Simulation summary

Compound  Space group  Functional  Net magnetic moment [μB/atom]
cesium cobalt fluoride (CsCoF<sub>4</sub>)  Pmma  r2SCAN+U  0.0
LiCaAl intermetallic  Imma  DFT-r2SCAN  0.0
Sb<sub>2</sub>O<sub>2</sub>S  Pmmn  r2SCAN+D4  0.0
cesium niobium telluride (CsNb<sub>3</sub>Te<sub>3</sub>)  P6<sub>3</sub>/m  r2SCAN+rVV10  0.0
Se<sub>2</sub>Br  Cm  r2SCAN+D4  0.0
lanthanum aluminum fluoride (LaAlF<sub>6</sub>)  Fm-3m  r2SCAN0  0.0
cesium tin vanadium selenide (CsSnVSe<sub>4</sub>)  P-1  r2SCAN+rVV10  0.0
K3NBr6  C2/m  DFT-r2SCAN  0.0
iron gallium sulfide (Fe<sub>2</sub>Ga<sub>2</sub>S<sub>5</sub>)  R-3m  r2SCAN+rVV10  0.0
rubidium gadolinium fluoride (Rb<sub>3</sub>GdF<sub>6</sub>)  P2<sub>1</sub>/c  DFT-PBE  0.7
K<sub>3</sub>B<sub>6</sub>O<sub>10</sub>Br  R3m  DFT-r2SCAN  0.0
cesium zinc arsenide (Cs<sub>4</sub>ZnAs<sub>2</sub>)  R-3m  r2SCAN+rVV10  0.0